Calculated properties

According to r2SCAN meta-GGA, Na3LiFeH6 (space group R-3m, #166) has an electron density-of-states effective mass of 1.8 m0, an electron effective density of states (Nc) at 300 K of 6.3e+19 cm⁻³, a splitting between the lowest and second-lowest conduction bands of 0.00 eV, a hole effective mass mp* of 16 m0, a m*_DOS,h of 22 m0 and a hole effective density of states (Nv) at 300 K of 2.7e+21 cm⁻³. At the r²SCAN+rVV10 level, CsRbBeBr4 (space group P21/m) shows an electron density-of-states effective mass of 0.34 m0, an electron effective density of states (Nc) at 300 K of 5.1e+18 cm⁻³, a splitting between the lowest and second-lowest conduction bands of 1.00 eV, a hole effective mass mp* of 1.8 m0, a m*_DOS,h of 5.4 m0 and a hole effective density of states (Nv) at 300 K of 3.1e+20 cm⁻³. According to r²SCAN+rVV10, ZnBeTe2 (space group I-42d, #122) has an electron density-of-states effective mass of 0.72 m0, an electron effective density of states (Nc) at 300 K of 1.5e+19 cm⁻³, a splitting between the lowest and second-lowest conduction bands of 0.05 eV, a hole effective mass mp* of 0.46 m0, a m*_DOS,h of 1.4 m0 and a hole effective density of states (Nv) at 300 K of 4e+19 cm⁻³. According to r²SCAN+rVV10, Cs2O2 (space group Immm) has an electron density-of-states effective mass of 0.93 m0, an electron effective density of states (Nc) at 300 K of 2.2e+19 cm⁻³, a splitting between the lowest and second-lowest conduction bands of 0.48 eV, a hole effective mass mp* of 1.7 m0, a m*_DOS,h of 1.7 m0 and a hole effective density of states (Nv) at 300 K of 5.7e+19 cm⁻³. According to r2SCAN meta-GGA, K2Tl4O7 (space group P-31m) has an electron density-of-states effective mass of 0.21 m0, an electron effective density of states (Nc) at 300 K of 2.4e+18 cm⁻³, a splitting between the lowest and second-lowest conduction bands of 3.01 eV, a hole effective mass mp* of 3.0 m0, a m*_DOS,h of 7.5 m0 and a hole effective density of states (Nv) at 300 K of 5.1e+20 cm⁻³. According to r²SCAN+rVV10, Ba3LuCrS6 (space group R-3c, #167) has an electron density-of-states effective mass of 4.7 m0, an electron effective density of states (Nc) at 300 K of 2.6e+20 cm⁻³, an energy separation to the next conduction band of the same spin of 0.00 eV, a hole effective mass mp* of 6.9 m0, a m*_DOS,h of 7.0 m0 and a hole effective density of states (Nv) at 300 K of 4.7e+20 cm⁻³. According to r²SCAN+rVV10, Ba2CuAgAs2 (space group P-6m2, #187) has an electron density-of-states effective mass of 1.1 m0, an electron effective density of states (Nc) at 300 K of 2.7e+19 cm⁻³, a splitting between the lowest and second-lowest conduction bands of 0.11 eV, a hole effective mass mp* of 0.21 m0, a m*_DOS,h of 0.42 m0 and a hole effective density of states (Nv) at 300 K of 6.8e+18 cm⁻³. At the r2SCAN meta-GGA level, ordered Sr3.5Ca0.5IrO6 (space group R32, #155) shows an electron density-of-states effective mass of 4.1 m0, an electron effective density of states (Nc) at 300 K of 2.1e+20 cm⁻³, an energy separation to the next conduction band of the same spin of 0.01 eV, an E_CBM(opposite spin) − E_CBM of 2.68 eV, a hole effective mass mp* of 2.6 m0 and a m*_DOS,h of 3.5 m0. At the r²SCAN+rVV10 level, C8H6N4O2 (space group P21/c, #14) shows an electron density-of-states effective mass of 6.5 m0, an electron effective density of states (Nc) at 300 K of 4.1e+20 cm⁻³, a splitting between the lowest and second-lowest conduction bands of 0.00 eV, a hole effective mass mp* of 2.9 m0, a m*_DOS,h of 7.0 m0 and a hole effective density of states (Nv) at 300 K of 4.6e+20 cm⁻³. At the r²SCAN+U level, Rb2MnP4O12 (space group P21/c, #14) shows an electron density-of-states effective mass of 0.52 m0, an electron effective density of states (Nc) at 300 K of 9.3e+18 cm⁻³, an energy separation to the next conduction band of the same spin of 0.79 eV, a m*_DOS,h of 21 m0, a hole effective density of states (Nv) at 300 K of 2.5e+21 cm⁻³ and a ΔE to next VB (same spin) of 0.00 eV. According to r²SCAN+U, Sr6MnO8 (space group Fm-3m, #225) has an electron density-of-states effective mass of 1.6 m0, an electron effective density of states (Nc) at 300 K of 4.9e+19 cm⁻³, an energy separation to the next conduction band of the same spin of 0.20 eV, a hole effective mass mp* of 1.7 m0, a m*_DOS,h of 3.2 m0 and a hole effective density of states (Nv) at 300 K of 1.4e+20 cm⁻³. According to r²SCAN+rVV10, RbSrMgBr5 (space group C2/c, #15) has an electron density-of-states effective mass of 0.37 m0, an electron effective density of states (Nc) at 300 K of 5.8e+18 cm⁻³, a splitting between the lowest and second-lowest conduction bands of 1.12 eV, a hole effective mass mp* of 11 m0, a m*_DOS,h of 7.1 m0 and a hole effective density of states (Nv) at 300 K of 4.7e+20 cm⁻³. According to r²SCAN+U+rVV10, KTlNiCl6 (space group P-31c) has an electron density-of-states effective mass of 1.1 m0, an electron effective density of states (Nc) at 300 K of 3.1e+19 cm⁻³, an energy separation to the next conduction band of the same spin of 0.00 eV, an E_CBM(opposite spin) − E_CBM of 0.04 eV, a hole effective mass mp* of 7.9 m0 and a m*_DOS,h of 8.8 m0. At the r²SCAN+rVV10 level, Rb2Te5 (space group C2/m, #12) shows an electron density-of-states effective mass of 1.1 m0, an electron effective density of states (Nc) at 300 K of 2.8e+19 cm⁻³, a splitting between the lowest and second-lowest conduction bands of 0.56 eV, a hole effective mass mp* of 0.36 m0, a m*_DOS,h of 0.41 m0 and a hole effective density of states (Nv) at 300 K of 6.7e+18 cm⁻³. According to r²SCAN+rVV10, Cs2ThBr4Cl2 (space group C2/m, #12) has an electron density-of-states effective mass of 19 m0, an electron effective density of states (Nc) at 300 K of 2e+21 cm⁻³, a splitting between the lowest and second-lowest conduction bands of 0.09 eV, a hole effective mass mp* of 3.0 m0, a m*_DOS,h of 5.1 m0 and a hole effective density of states (Nv) at 300 K of 2.9e+20 cm⁻³. According to r²SCAN+U, KMn(HCO2)3 (space group C2/c) has an electron density-of-states effective mass of 13 m0, an electron effective density of states (Nc) at 300 K of 1.2e+21 cm⁻³, an energy separation to the next conduction band of the same spin of 0.01 eV, a hole effective mass mp* of 27 m0, a m*_DOS,h of 15 m0 and a hole effective density of states (Nv) at 300 K of 1.5e+21 cm⁻³. According to r2SCAN meta-GGA, Cu2MnHfS4 (space group I-42m, #121) has an electron density-of-states effective mass of 2.0 m0, an electron effective density of states (Nc) at 300 K of 7e+19 cm⁻³, an energy separation to the next conduction band of the same spin of 0.09 eV, a hole effective mass mp* of 2.7 m0, a m*_DOS,h of 4.9 m0 and a hole effective density of states (Nv) at 300 K of 2.8e+20 cm⁻³. According to r²SCAN+rVV10, Cs2Li2P2S6 (space group C2/m) has an electron density-of-states effective mass of 1.5 m0, an electron effective density of states (Nc) at 300 K of 4.5e+19 cm⁻³, a splitting between the lowest and second-lowest conduction bands of 0.49 eV, a hole effective mass mp* of 1.7 m0, a m*_DOS,h of 3.3 m0 and a hole effective density of states (Nv) at 300 K of 1.5e+20 cm⁻³. At the r2SCAN meta-GGA level, Sr2NbWN5 (space group Cmc21) shows an electron density-of-states effective mass of 3.2 m0, an electron effective density of states (Nc) at 300 K of 1.4e+20 cm⁻³, a splitting between the lowest and second-lowest conduction bands of 0.05 eV, a hole effective mass mp* of 2.0 m0, a m*_DOS,h of 2.9 m0 and a hole effective density of states (Nv) at 300 K of 1.2e+20 cm⁻³. According to r²SCAN+U, Li4AlCr3O8 (space group P-1, #2) has an electron density-of-states effective mass of 10 m0, an electron effective density of states (Nc) at 300 K of 8.3e+20 cm⁻³, an energy separation to the next conduction band of the same spin of 0.00 eV, a hole effective mass mp* of 9.0 m0, a m*_DOS,h of 8.7 m0 and a hole effective density of states (Nv) at 300 K of 6.4e+20 cm⁻³. At the r²SCAN+U+rVV10 level, Mn3TiO8 (space group R-3m, #166) shows an electron density-of-states effective mass of 6.5 m0, an electron effective density of states (Nc) at 300 K of 4.2e+20 cm⁻³, an energy separation to the next conduction band of the same spin of 0.27 eV, a hole effective mass mp* of 3.5 m0, a m*_DOS,h of 11 m0 and a hole effective density of states (Nv) at 300 K of 9.3e+20 cm⁻³. According to r²SCAN+rVV10, Tl2CaNpS4 (space group P2/m) has an electron density-of-states effective mass of 3.7 m0, an electron effective density of states (Nc) at 300 K of 1.8e+20 cm⁻³, an energy separation to the next conduction band of the same spin of 0.00 eV, a hole effective mass mp* of 0.60 m0, a m*_DOS,h of 0.64 m0 and a hole effective density of states (Nv) at 300 K of 1.3e+19 cm⁻³. At the r2SCAN meta-GGA level, Hf3N4 (space group Pnma, #62) shows an electron density-of-states effective mass of 0.75 m0, an electron effective density of states (Nc) at 300 K of 1.6e+19 cm⁻³, a splitting between the lowest and second-lowest conduction bands of 0.14 eV, a hole effective mass mp* of 0.73 m0, a m*_DOS,h of 0.73 m0 and a hole effective density of states (Nv) at 300 K of 1.6e+19 cm⁻³. According to r2SCAN meta-GGA, MgAs4 (space group P41212) has an electron density-of-states effective mass of 2.7 m0, an electron effective density of states (Nc) at 300 K of 1.1e+20 cm⁻³, a splitting between the lowest and second-lowest conduction bands of 0.03 eV, a hole effective mass mp* of 1.2 m0, a m*_DOS,h of 1.2 m0 and a hole effective density of states (Nv) at 300 K of 3.5e+19 cm⁻³.